Calculated properties

* rock-salt PbPo(100) surface, top layer PbPo, then PbPo: r2SCAN+rVV10 energy of occupied surface states above the valence band maximum 0.10 eV, half the trace of the surface stress tensor (tensile positive) 0.2 N/m
* CsTaB2O6 (Pmn21), (110) surface, ending in O (out of BO2) over BO (out of BO2) and 2 O: DFT-r2SCAN energy of occupied surface states above the valence band maximum 0.63 eV, half the trace of the surface stress tensor (tensile positive) -0.3 N/m
* MgAs2Se4 (R-3m, No. 166): r2SCAN+rVV10 layer thickness between outermost atomic planes 9.54 Å, layer strain upon isolation from the bulk -0.2 %, stacking period per layer in the parent crystal 12.53 Å, minimum interatomic separation between neighbouring layers 3.72 Å
* CrSn3Se6(10-11) surface (R3, No. 146), top layer Sn, then Se and, on the other side, top layer Se, then Sn: r2SCAN+rVV10 average surface energy of the two slab faces 0.46 J/m^2, mean surface stress (f_xx + f_yy)/2 (tension positive) 0.7 N/m
* TaNbO5(20-1) surface (Cc, No. 9), top layer O, then O, O, Ta, a half layer of O and Nb, from the bulk band edges: DFT-HSE06 conduction band minimum below the vacuum level 6.15 eV
* Ca6FeN5 (P63/mcm), (11-22) surface, ending in N (out of Ca2N) over N, half a plane of Fe, Ca, 2 Ca, 2 Ca (out of Ca2N) and N, from the bulk band edges: DFT-r2SCAN conduction band minimum below the vacuum level 2.33 eV
* BaCuSeF (P4/nmm, No. 129): DFT-r2SCAN energy above the convex hull 0.0 meV/atom, cohesive energy per atom 4.59 eV/atom, volumetric mass density 6.07 g/cm³
* cristobalite-type BAsO4(112) surface, top layer O, then 2 O and, on the other side, top layer O, then BAs: DFT-r2SCAN average surface energy of the two slab faces 0.77 J/m^2, energy of occupied surface states above the valence band maximum 1.47 eV, mean surface stress (f_xx + f_yy)/2 (tension positive) -0.1 N/m
* 6H-Ba3InRu2O9, neutral oxygen monovacancy, O-rich environment, lattice site 6h, frac. coords 0.51 0.02 0.25: DFT-r2SCAN ΔE_f without atomic relaxation 3.96 eV
* ZnGe0.107Si0.893As2 (I-42d), random alloy: DFT-r2SCAN formation enthalpy -0.27 eV/atom
* Fe2MnAl (I4mm), (112) surface, ending in Fe2MnAl over Fe2MnAl: DFT-r2SCAN work function φ 4.65 eV
* Cu2ZnSiSe4 (Pmn21), F on Se's site, site 2a at 0 0.35 0.87, in the growth that favours it most: r2SCAN with HSE06 band edges energy of defect formation with the Fermi level at the gap centre 1.90 eV
* GdTi0.875Ga0.125O3 (Pnma, No. 62), random solid solution: r2SCAN+U formation enthalpy -3.48 eV/atom
* Gd2TiO5 (Pnma), (001) surface, ending in O over Gd, from the bulk band edges: DFT-HSE06 ionization energy 6.36 eV
* Pr2Ni5B4(001) surface (C2/m, No. 12), top layer a half layer of Ni, then Pr: DFT-r2SCAN out-of-plane displacement of outer nickel atoms (positive away from the slab centre) -0.20 Å
* CrRh2Se4(20-1) surface (C2/m, No. 12), top layer Se, then Rh, Se and Cr: DFT-r2SCAN half the trace of the surface stress tensor (tensile positive) 1.1 N/m
* M-HoTaO4, oxygen monovacancy, on the 8f position with (x, y, z) = (0.24, 0.47, 0.21): r2SCAN with HSE06 band edges (remark: 4f levels left out) double donor level (+2/+1) above E_v 3.49 eV, double donor level (+2/+1) below E_c 2.23 eV, donor level (+1/0) above E_v 3.85 eV, donor level (+1/0) below E_c 1.87 eV, acceptor level (0/-1) above E_v 5.11 eV, acceptor level (0/-1) below E_c 0.61 eV
* ordered Mg0.25Cd0.75O (P-43m, No. 215), thulium incorporated on the cadmium sublattice, optimal growth conditions for forming the defect: r2SCAN with HSE06 band edges energy of defect formation with the Fermi level at the gap centre -0.98 eV
* Sc6IrO12(0001) surface (R-3, No. 148), top layer 3 O, then 3 O and 3 Sc, from the bulk band edges: DFT-r2SCAN conduction band minimum below the vacuum level 5.53 eV
* Ag2Al2TeS3(110) surface (C2, No. 5), top layer Te, then Al, from the bulk band edges: DFT-HSE06 conduction band minimum below the vacuum level 3.83 eV
* Ca5P3H(10-10) surface (P63/mcm, No. 193), top layer P, then Ca, from the bulk band edges: DFT-HSE06 ionization energy 4.20 eV
* AgZnVO4 (I-4, No. 82), aluminum incorporated on the zinc sublattice: DD-RSH-CAM (remark: further charges may be stable) donor level (+1/0) above E_v 3.54 eV, donor level (+1/0) below E_c 2.07 eV
* Ba3Al2Se6(11-1) surface (C2/c, No. 15), top layer Se, then Ba: r2SCAN+rVV10 out-of-plane displacement of outer selenium atoms (positive away from the slab centre) 0.07 Å
* CaCrF5(11-2) surface (C2/c, No. 15), top layer F, then F, F and Ca2Cr2F4, from the bulk band edges: DFT-HSE06 conduction band minimum below the vacuum level 3.39 eV
* Sc5Sb3S (P63/mcm, No. 193), neutral sulfur monovacancy, at the S-rich extreme: DFT-r2SCAN E_f 3.44 eV
* wurtzite HgSe (P63mc), (21-30) surface, ending in HgSe over HgSe: r2SCAN+rVV10 γ_surf 0.36 J/m^2
* SnVO(PO4) (P-1, No. 2), (001) surface plane, top layer a half layer of SnO, then O, from the bulk band edges: DFT-HSE06 conduction band minimum below the vacuum level 3.27 eV
* monoclinic ZrO2, oxygen monovacancy adjacent to chlorine incorporated on the oxygen sublattice: DFT-HSE06 (remark: Cl_O–v_O(+5) may not be converged; the host may rearrange around Cl_O(+3)) pair binding energy (energy cost of separating the pair) for Cl_O^••• + V_O^•• → (Cl_O-V_O)^••••• -0.17 eV
* zinc-blende BAs, Br_i diffusion, charge state +1: DFT-HSE06 (remark: this method missed its lab check) activation energy for 3D migration 1.23 eV
* Li2Pt(IO3)6 (P3, No. 143), magnesium incorporated on the lithium sublattice, lattice site 1a (0 0 0), host decomposition products as atomic reservoirs: r2SCAN with HSE06 band edges energy of defect formation with the Fermi level at the gap centre 0.33 eV
* corundum (Al2O3), carbon incorporated on the aluminum sublattice: DFT-HSE06 (remark: the host may rearrange around C_Al(-3); another spin is within 0.1 eV) defect magnetic moment μ in the q = -3 state 2 μ_B
* cubic In2O3, magnesium incorporated on the indium sublattice adjacent to carbon incorporated on the oxygen sublattice: DFT-r2SCAN (remark: C_O–Mg_In(+3) has rearranged away from the named sites; at or just beyond a band edge in HSE06) transition level (+3/0) above E_v 2.05 eV